| compound | symmetry | system | method | remark | result |
|---|---|---|---|---|---|
| pseudomorphic Co film on Cu(111) | - | - | RPBE | the same calculation in r2SCAN+rVV10 missed its lab check on wetting | energy per atom to add monolayer 1 from the unstrained bulk metal (negative if it wets) 0.53 eV; energy per atom to add monolayer 2 from the unstrained bulk metal -0.13 eV; energy per atom to add monolayer 3 from the unstrained bulk metal 0.12 eV; change in surface energy from the first monolayer, against the bulk metal 1.46 J/m²; binding energy per atom of the first monolayer against free atoms (positive if bound) 3.82 eV; energy per atom to bury the first monolayer under the substrate's top layer -0.19 eV |
| polar orthorhombic (Pca21) ZrO2 | - | film orientation (101), biaxial strain ε = -2% | DFT-PBEsol | not checked against measurements | calculated band gap 3.85 eV |
| Co | P63/mmc | Zn on Co's site at the prismatic ⟨a⟩ edge dislocation, Burgers vector 1/3⟨11-20⟩, line along [0001], glide plane (1-100), one defect per 8.2 Å of line | RPBE | - | distance from Zn to its nearest atom (in the bulk) 2.54 Å; Löwdin charge of Zn (in the bulk) 0.90 e; Hirshfeld moment of Zn (in the bulk) 0.08 μB |
| gas-phase reaction Ru(EtCp)(dmpd) + Si(OH)4 → Ru(OSi(OH)3)(dmpd) + EtCpH | - | second reactant: a molecular model of a silanol, in a model with no Si-H; surface modeled: silica; EtCpH: 1-ethylcyclopentadiene, dmpd: 2,4-dimethylpentadienyl | ωB97M-V//ωB97X-D3(BJ) | - | Eckart tunneling factor at the highest transition state (100 °C) 1; Eckart tunneling factor at the highest transition state (200 °C) 1; Eckart tunneling factor at the highest transition state (300 °C) 1; Eckart tunneling factor at the highest transition state (400 °C) 1 |
| gaseous MoCpH⁺ | - | quartet, cation of: (cyclopentadienyl)hydridomolybdenum | ωB97X-D3(BJ) | - | shortest Mo-C distance (center to ligand) 2.240 Å; longest Mo-C distance (center to ligand) 2.364 Å; Mo-H distance (center to ligand) 1.721 Å; Cp-Mo-H angle 123 degrees |
| amorphous gallium zinc oxide with an atomic Ga:Zn ratio of 2:1 | - | O atom (bonded to 1 Ga and 2 Zn; 3.32 Å from the defect) at an O vacancy (charge 0; the missing O was bonded to 2 Ga and 1 Zn; nearest metals Ga at 1.5 Å, Ga at 1.7 Å, Zn at 2.2 Å, Ga at 3.2 Å and Ga at 3.3 Å) | HSE06 on r2SCAN geometries | such values missed their lab check; a learned potential made the glass | quadrupole coupling C_Q of ¹⁷O 5.12 MHz |
| B + Cs system (two neutral atoms in free space) | - | zero of energy at infinitely separated atoms, lowest electronic state obtained | scalar-relativistic Hartree-Fock | not checked against measurements | interaction energy (0.2 Å apart) 5273.2 eV; interaction energy (0.25 Å apart) 3286.4 eV; interaction energy (0.3 Å apart) 2173.0 eV; interaction energy (0.35 Å apart) 1518.2 eV; interaction energy (0.4 Å apart) 1107.4 eV; interaction energy (0.5 Å apart) 626.8 eV |
| Al substituting for Si at the coincidence interface of C54 TiSi2(001) with Ru(0001) | - | substituting on the most compressed Si site, one solute atom per 0.79 nm², matched at 1:3 surface cells, rotated by 29.9°, Ru strained by 2% and 1.4%, with a the shortest axis and c the longest | DFT-r2SCAN | not checked against measurements; an idealized interface, with no sites tried inside the Ru | segregation energy from a substitutional site in bulk TiSi2 (negative if bound) -0.27 eV |
| TiHNCl* → TiHN* + Cl* on N/Ti-terminated TiN(100) | - | - | RPBE//rev-vdW-DF2 | this method puts whole depositions too far uphill | reaction energy (each species adsorbed separately) 1.19 eV |
| interstitial molecular O2 in amorphous In-Ga-Zn-O with In:Ga:Zn of 2:1:2 | - | next to a cavity, relaxed structure at charge 0: triplet O2 bound to Zn through one O at 2.45 Å, second O not metal-bound, EF at CBM, vs. O2(g) | HSE06 (relaxed in HSE06) | a learned potential made the glass; not checked against measurements, and a related check on crystals missed; without dispersion; one site in one model | formation energy (charge -1) 0.87 eV; formation energy (charge -2) 0.60 eV |
| ditantalum carbide | P-3m1 | vacancy-assisted Cu migration, occupying the Ta lattice site, associated with a missing Ta atom | PBEsol on r2SCAN geometries | not checked against measurements | solute-vacancy binding energy (positive if they attract) 0.90 eV |
| copper | Fm-3m | Se on a lattice site | LAK + defect scattering theory | - | residual resistivity in the dilute limit 8.89 μΩ cm per at.% |
| alpha-aluminum(III) oxide | R-3c | substitutional N impurity at the O site neighboring a substitutional C impurity at the O site, charge +1, spin 1, about C1 symmetry, nucleus: Al with 5 O at 1.84 to 2.00 Å and 1 C at 2.14 Å, 2.14 Å from the atom with the most spin | r2SCAN on HSE06 geometries | the ground state is unsure; the isotropic part lacks core polarization | isotropic ²⁷Al hyperfine coupling a 55.7 MHz; axial ²⁷Al hyperfine coupling b (A∥ = a + 2b) 6.22 MHz |
| cyclo[CH2CH2CH2CH2CH] adsorbate on the Si-terminated PtSi(011) facet (axes b < a < c) | - | - | RPBE//rev-vdW-DF2 | the same calculation in rev-vdW-DF2 missed its lab check | formation energy (against CH4(g) and H2(g)) 4.09 eV |
| O vacancy near the amorphous SiO2/amorphous InGaZnO4 interface (model 2) | - | 1.8 Å into the amorphous SiO2 from interface 1, total charge 0, reaction: Si-Si + a free H atom → Si• + H-Si, or a bridge of H | RPBE | one path at one site in one model; may include a change elsewhere in the stack; not checked against measurements | forward barrier 0.06 eV; reverse barrier 2.14 eV; reaction energy (final less initial state) -2.08 eV |
| Al-site P at the [1-10] symmetric tilt Σ3 (111) grain boundary in CsCl-type IrAl | - | 1 solute atom per 0.62 nm² | DFT-PBEsol | not checked against measurements | segregation energy from a substitutional site in bulk IrAl (negative if bound) (most stable site) -1.90 eV |
| aqueous cleavage of the Sn-O bond of Sn(OH)3-OGa(OH)2(H2O) (a cluster model of an oxide of In, Ga, Zn or Sn, such as IGZO or ITO) by HF | - | plus 3 explicit H2O, etchant conc. 1 M, route beginning with attachment of the incoming group to the metal | ωB97M-V/SMD//B3LYP-D4 | this method missed its lab check; includes the metal's uptake of water; the metal may hold too few waters; forms with a further bridge, which can be much lower, were left out | Gibbs energy of the reactant complex relative to the separated reactants (25 °C) -62.3 kJ/mol; Gibbs energy of the first transition state relative to the separated reactants (Sn-F forms, 25 °C) -19.4 kJ/mol; Gibbs energy of the intermediate relative to the separated reactants (with the bond whole and a new group other than water on the metal, 25 °C) -92.5 kJ/mol; Gibbs energy of the second transition state relative to the separated reactants (Sn-O breaks, 25 °C) -39.7 kJ/mol; Gibbs energy of the product complex relative to the separated reactants (25 °C) -79.9 kJ/mol |
| O-deficient, Gd-doped monoclinic HfO2 (P21/c), 6.25% of cation sites holding Gd and 1.56% of O sites empty for charge neutrality | - | epitaxially strained to the (001) plane of the polar phase at +2% biaxial strain, in its own lowest-energy orientation, single Hf30Gd2O63 SQS | DFT-PBEsol | not checked against measurements; 4f levels left out | calculated band gap (counting any defect levels) 3.84 eV |
| a-InGaZnO4 at a low density of 5.24 g/cm³ | - | O atom (bonded to 1 In and 2 Ga at 1.81 to 2.64 Å), pristine, quenched model 4 | LAK on r2SCAN geometries | such values missed their lab check; a learned potential made the glass | quadrupole coupling C_Q of ¹⁷O 4.06 MHz |
| disilicon dinitride oxide | Cmc21 | Li interstitial, using elemental reference phases for the atomic chemical potentials | rev-vdW-DF2 with HSE06 band edges | a lower state may be missing; not checked against measurements | formation energy with Fermi level in mid gap -0.85 eV; most stable charge with Fermi level in mid gap 1 e |
| molybdenum | Im-3m | freestanding (110) thin film (t = 1.12 nm), 5 monolayers | DFT-r2SCAN | - | density of states at the Fermi level 0.668 states/(eV atom) |
| gas-phase reaction Y(OEt)3 + H2O → Y(OH)(OEt)2 + EtOH | - | - | PBE0-D3(BJ) | not checked against measurements | reaction enthalpy at 298 K 7.4 kJ/mol; reaction entropy at 298 K and 1 bar 20 J/(mol K) |
| gaseous Ti(NMe2)(OH) | - | name: (dimethylamido)(hydroxo)titanium | B2GP-PLYP-D3(BJ)//ωB97X-D3(BJ) | not checked against measurements; spin-contaminated | vertical electron affinity 0.13 eV; adiabatic electron affinity 0.24 eV; anion vertical detachment energy 0.27 eV |
| V_O in a-In-Ga-Zn-O (In:Ga:Zn = 4:2:3) | - | - | DFT-r2SCAN | a learned potential made the glass; not checked against measurements | standard deviation over samples of the long-range migration barrier from the deepest site (charge +2) 0.14 eV |